V_N–Cl complex near the Si3N4/polar Al0.25Ga0.75N interface, 1.2 Å into the a-Si3N4 layer from interface 1 with the (0001) metal face of Al0.25Ga0.75N / HISS (remark: one site in one model; includes a wider rearrangement of the stack; the same calculation in HSE06 missed its lab check) / transition level above valence band of Al0.25Ga0.75N (+2/0) 3.57 eV
conversion of NH2OH and GeH2(SiH3)2 to GeH(ONH2)(SiH3)2 and H2 in an aqueous medium, purely implicit solvation in pure water, undissociated molecules at 1 M / PBE0-D3(BJ)/SMD//B3LYP-D4 (remark: checked against only a few measurements) / Gibbs energy of reaction at 25 °C 22.5 kJ/mol
the gas-phase protolysis GaH2(C2H5) + H2 → GaH3 + C2H6 / ωB97M-V//ωB97X-D3(BJ) (remark: this method missed its lab check on activation energies) / activation enthalpy at 298 K (from separated reactants, singlet path) 126.8 kJ/mol
zircon (ZrSiO4), fluorine replacing oxygen paired with nitrogen replacing oxygen, charge -1, spin 1/2, about Cs symmetry, nucleus: O with 1 Si at 1.63 Å and 2 Zr at 2.18 to 2.32 Å, 2.32 Å from the atom with the most spin / r2SCAN on HSE06 geometries (remark: this charge is never the stable one) / quadrupole coupling eQVzz/h of ¹⁷O -3.06 MHz / net spin on the atom (in its Voronoi cell) 0.009 electrons
the reaction Ni(CH2CHCH2)Cp(g) + 8 NH3(g) → Ni(s) + 8 HCN(g) + 13 H2(g) / CCSD(T) with measured sublimation enthalpies / reaction enthalpy at 298 K 12.62 eV
outward H diffusion at the (0001) facet of ferromagnetic Co, H coverage 14.7 atoms/nm² (7 per cell), most weakly bound atom moving from its most stable subsurface site (depth ≤ 2.15 Å) to its most stable surface site, the rest staying adsorbed / r2SCAN+rVV10 on rescaled rev-vdW-DF2 geometries (remark: not checked against measurements; the saddle leads to a state with another adatom moved) / overall barrier (without zero-point energy) 0.28 eV
fluorinated monoclinic HfO2(-111) surface at a F coverage of 18.3 nm⁻², ligand transfer F* + SiFCl3 → Cl* + SiF2Cl2, which hands Cl to a top Hf atom (originally bonded to 5 F and 3 O), surface area of 1.31 nm² per cell / HSE06-D3(BJ)//r2SCAN+rVV10 (remark: r2SCAN+rVV10 missed its lab check on barriers; other bonds change too; the barrier may be largely the molecule's release from another site; the product has a lower form; the starting site has a lower form; the surface is metastable, as it has a lower form) / overall barrier (largest rise from any state to a later one, desorption included) 1.29 eV
Nb3 cluster adsorbed on monolayer MoTe2, lowest-energy isomer identified, without surface reaction / r2SCAN+rVV10 (remark: this method missed its lab check; rests on an intact structure that is metastable against reacting with the surface) / binding energy per atom against isolated adatoms (positive if bound) 1.45 eV / energy to detach one atom as an isolated adatom 2.85 eV
rutile stannic oxide in P42/mnm, manganese replacing tin, total magnetic moment 3 μB for q = 0 and 4 μB for q = -1 / hybrid DFT (HSE06) / mass-weighted displacement ΔQ between the charge states (0/-1) 1.77 amu^½ Å / largest displacement of an atom between the charge states (0/-1) 0.19 Å
indium(III) phosphide, hafnium–vacancy pair moving on the indium sublattice, path: the lowest for long-range travel, charge -2 / DFT (r2SCAN) (remark: this method missed its lab check) / migration barrier at a hydrostatic volume change of -1.5% 1.613 eV / migration barrier at a hydrostatic volume change of +1.5% 1.594 eV / migration barrier at -2% biaxial strain in the (001) plane in the most favourable orientation 1.480 eV / migration barrier at +2% biaxial strain in the (001) plane in the most favourable orientation 1.457 eV / migration barrier at -1% strain under uniaxial stress along [110] in the most favourable orientation 1.554 eV / migration barrier at +1% strain under uniaxial stress along [110] in the most favourable orientation 1.573 eV
amorphous indium gallium zinc oxide with an atomic ratio of In:Ga:Zn = 1:3:2, O atom (bonded to 1 In, 1 Ga and 1 Zn at 1.83 to 2.06 Å), melt-quench model no. 6, without defects / r2SCAN with semicore states (remark: such values missed their lab check; a learned potential made the glass) / quadrupole coupling C_Q of ¹⁷O 5.99 MHz
an O vacancy in amorphous In-Ga oxide (In:Ga = 1:2), 32 sampled sites that can trap electrons, Fermi level at the conduction band minimum / hybrid DFT (HSE06) (remark: a learned potential made the glass; not checked against measurements) / share of sites whose stable charge is +2 56 % / share of sites whose stable charge is 0 44 %
formation of CH3Si(CH3)2GeH2Cl from SiCl(CH3)3 and GeH2 via gas-phase insertion / transition-state theory with Eckart tunneling on CCSD(T)//ωB97X-D3(BJ) (remark: the same calculation in ωB97M-V missed its lab check on rates; may be far slower at low pressure; its basis overbinds saddles with such heavy atoms, so the barrier is probably too low) / log10 of the rate constant in cm³ molecule⁻¹ s⁻¹ (100 °C, high-pressure limit) -17.5 / log10 of the rate constant in cm³ molecule⁻¹ s⁻¹ (200 °C, high-pressure limit) -16.8 / log10 of the rate constant in cm³ molecule⁻¹ s⁻¹ (300 °C, high-pressure limit) -16.4 / log10 of the rate constant in cm³ molecule⁻¹ s⁻¹ (400 °C, high-pressure limit) -16.0
amorphous InGaZnO4 with 6.9 OH/nm², band of the rock of CH3 bonded to C (mixed with the C-C stretch of CH3 bonded to C; the 3rd highest in wavenumber of 3 such; 2 modes per cell) at the reacting site before the step O-H* + O-SiH2(NHtBu)* → (O)2SiH2* + tBuNH2 (earlier: SiH2(NHtBu)2 binds at O-H and loses NHtBu as tBuNH2), in-plane cell area of 1.2 nm² / rev-vdW-DF2 (remark: such values missed their lab check in r2SCAN+rVV10; one small patch, and a learned potential made the glass) / harmonic wavenumber (intensity-weighted mean) 913 cm-1
monoclinic arsenic(III) selenide in C2/m, strontium replacing arsenic, at the 4i position with 3 Se nearest neighbours at 2.47 Å on average / DD-RSH-CAM / distance from the Sr atom to its nearest neighbour, Se (charge -1) 3.02 Å / displacement of the Sr atom from the lattice site (charge -1) 0.73 Å
*RuF₅ → *RuF₄ + *F on Ru(0001) predosed with zinc to 15.7 atoms nm⁻², slab area 1.02 × 10⁻¹⁴ cm² per cell / rev-vdW-DF2 (remark: this method missed its lab check on clean surfaces' barriers; an adsorbed state may be short-lived; it may split as it lands) / activation barrier from the adsorbed reactant 0.18 eV
gaseous GeH2(OH), name: dihydrido(hydroxo)germanium / binary-encounter-Bethe (BEB) theory on G0W0 levels//ωB97X-D3(BJ) (remark: not checked against measurements) / electron energy at the peak of the ionization cross section 70 eV
the gas-phase addition MoO2Cl2 + SiCl(CH3)3 → MoO(Si(CH3)3(O))Cl3 / ωB97X-D3(BJ) / activation entropy at 298 K and 1 bar (from separated reactants, singlet path) -180.9 J/(mol K) / zero-point contribution to the activation enthalpy (from separated reactants, singlet path) 3.3 kJ/mol
nitrogen interstitial close to the amorphous Al2O3/amorphous InGaZnO4 interface, 1.1 Å into the amorphous InGaZnO4 from interface 1, bonded to 1 Ga + 2 O at charge +3, bonded to 1 Al + 1 Ga + 1 O + 1 Zn at charge -1 / TASK (remark: one site in one model; the same calculation in HSE06 missed its lab check) / effective correlation energy U (charge +1) 0.47 eV / effective correlation energy U (charge 0) 0.55 eV
gallium(III) arsenide, zirconium replacing gallium, charge 0, spin 1/2, about D2 symmetry, nucleus: As with 4 Ga at 2.44 to 2.46 Å, 6.2 Å from the atom with the most spin, mean of 4 alike / PBEsol on HSE06 geometries (remark: the isotropic part lacks core polarization; in a test radical the isotropic part was over 25% off the all-electron value) / isotropic ⁷⁵As hyperfine coupling a 9.54 MHz / axial ⁷⁵As hyperfine coupling b (A∥ = a + 2b) 0.72 MHz
a-In2O3, reaction In-O + H2 → In-H + H-O of one molecule with one In-O bond, for a single typical 2.23 Å bond, target In 6-fold coordinated by O, leaving O 4-fold by In at 101°, 103° and 114° to the bond / r2SCAN+rVV10 (remark: a learned potential made the glass; other bonds change too) / zero-point correction to the energy of the molecule beside the bond before it reacts (relative to the free gas and the empty glass) 0.19 eV
β-Si3N4(0001) with 6.0 NH2 and 6.0 NH per nm², band of the antisymmetric deformation of CH3 bonded to C (mixed with the scissor of CH2 bonded to two C; 3 modes per cell) at the reacting site after the step N-H* + Si(nPr)(OMe)3 → N-Si(nPr)(OMe)2* + MeOH, 1.5 nm² cell / rev-vdW-DF2 (remark: such values missed their lab check in r2SCAN+rVV10; the product may have lower forms) / harmonic wavenumber (intensity-weighted mean) 1440 cm-1
hydrogen-passivated Si(110) surface with one H per outermost Si atom, N atom (in N2, which has no bond to the surface; bonded to N; one of 2 alike) of reacted N2O (split into N2 (with no bond to the surface) and O (on Si)), adsorbed at an areal density of 0.80/nm² / PBEsol ΔSCF on r2SCAN+rVV10 geometries (remark: other products may be lower; less sure, as electrons probably drifted into a level that the hole pulls down; a charge-transfer final state, so the main line may lie higher) / core-level N 1s binding energy (from the vacuum level of the adsorbate-free surface, calibrated to one measured line) 405.92 eV
the aqueous reaction H3PO4 + Zn(OH)(SeH)(H2O)2 → Zn(OH)(OP(O)(OH)2)(H2O)2 + SeH2, undissociated molecules at 1 mol/L in pure water, no explicit solvent / ωB97M-V/SMD//B3LYP-D4 (remark: checked against only a few measurements) / Gibbs energy of reaction at 25 °C -8.6 kJ/mol / electronic energy of reaction -19.7 kJ/mol
interstitial O near the interface of Si2N2O on Si(001), 0.3 Å into the Si from interface 2, bonded to 2 Si at charge 0, bonded to 2 Si at charge -2 / hybrid DFT (HSE06) (remark: one site in one model) / net spin moment (charge state 0) 0.00 μB / length of the O atom's shortest bond, to Si (charge state 0) 1.584 Å / intrinsic atomic orbital (IAO) charge of the O atom (charge state 0) -0.90 e
amorphous In-Zn oxide (In:Zn = 1:1), In atom (bonded to 5 O; 2.74 Å from the defect) at interstitial H (charge +1; as a hydroxyl; nearest metals In at 2.4 Å, Zn at 2.4 Å, In at 2.7 Å, Zn at 2.7 Å and In at 2.7 Å) / LAK on r2SCAN geometries (remark: such values missed their lab check, which had only other elements; a learned potential made the glass) / quadrupole coupling C_Q of ¹¹⁵In 198 MHz
gaseous TiCl3(dmp), name: trichloro(3-dimethylaminopropyl)titanium / ωB97M-V//ωB97X-D3(BJ) (remark: not checked against measurements; the ion is at best metastable) / adiabatic ionization energy 8.16 eV
4H-carborundum in P63mc, magnesium replacing silicon paired with phosphorus replacing silicon, 4H polytype, charge +1, spin 1, on the quasi-cubic site of Si and the quasi-cubic site of Si, about C1 symmetry, nucleus: P with 4 C at 1.75 to 1.83 Å, part of the defect, 3.79 Å from the atom with the most spin / DD-PBE0 on HSE06 geometries (remark: the isotropic part lacks core polarization) / isotropic ³¹P hyperfine coupling a -3.78 MHz / axial ³¹P hyperfine coupling b (A∥ = a + 2b) 0.40 MHz
amorphous In-Ga-Zn oxide (In:Ga:Zn = 3:2:1), O atom (bonded to 4 In; 3.24 Å from the defect) at interstitial H (charge -1; as H on metal; nearest metals In at 1.8 Å, Zn at 2.1 Å, Ga at 2.7 Å, Zn at 3.1 Å and Ga at 3.5 Å) / DFT (r2SCAN) (remark: such values missed their lab check; a learned potential made the glass; usually not the lowest form at this charge) / quadrupole coupling C_Q of ¹⁷O -1.73 MHz / field-gradient asymmetry η 0.48
magnesia, boron replacing magnesium paired with scandium replacing magnesium, charge -1, Cs symmetry, local vibrational mode: the only one, mainly a stretch of O-B / DFT (r2SCAN) (remark: its lab check passed, but had no case like this) / isotope shift of the harmonic wavenumber (¹⁰B in place of ¹¹B at the defect's B) 28.6 cm-1 / isotope shift of the harmonic wavenumber (¹⁸O in place of ¹⁶O at an O 1.38 Å from the defect's B) -27.3 cm-1
extra Ni atom in amorphous phosphosilicate with eight Si per P, q = 0, average of the lowest-energy sites of the cells / PBEsol on r2SCAN geometries (remark: not checked against measurements; the glass is a bond-switching model; this method may prefer other sites) / solution energy (against bulk Ni) 2.62 eV / solution energy (against a free Ni atom) -2.84 eV
amorphous indium gallium zinc oxide with an atomic ratio of In:Ga:Zn = 5:1:6, Zn atom (bonded to 4 O; 2.86 Å from the defect) at an O vacancy holding one H (charge +1; as H on metal; the missing O was bonded to 2 In and 2 Zn; nearest metals In at 1.8 Å, In at 2.1 Å, Zn at 2.4 Å, Zn at 2.7 Å and Zn at 2.9 Å) / LAK on r2SCAN geometries (remark: such values missed their lab check; a learned potential made the glass; includes a lasting rearrangement of the glass; the sign means little, as η is near 1) / quadrupole coupling C_Q of ⁶⁷Zn -19.8 MHz